Q: What does ωB97M-V//ωB97X-D3(BJ) give for gaseous HfF4(PH3) (name: tetrafluoro(phosphine)hafnium)?
A: The phosphorus 3p content of the orbital vacated by vertical electron removal is 58 %, the fluorine 2p content of the orbital vacated by vertical electron removal is 21 %, the phosphorus 3s content of the orbital vacated by vertical electron removal is 9 %, the hydrogen 1s content of the orbital vacated by vertical electron removal is 7 % and the root-mean-square radius of the orbital emptied on vertical ionisation is 1.9 angstrom.

Q: What does ωB97M-V//ωB97X-D3(BJ) give for gaseous P(iPr)Cl2 (name: dichloro(isopropyl)phosphine)?
A: The phosphorus 3p content of the orbital vacated by vertical electron removal is 40 %, the chlorine 3p content of the orbital vacated by vertical electron removal is 31 %, the carbon 2p content of the orbital vacated by vertical electron removal is 13 %, the phosphorus 3s content of the orbital vacated by vertical electron removal is 12 % and the root-mean-square radius of the orbital emptied on vertical ionisation is 1.9 angstrom.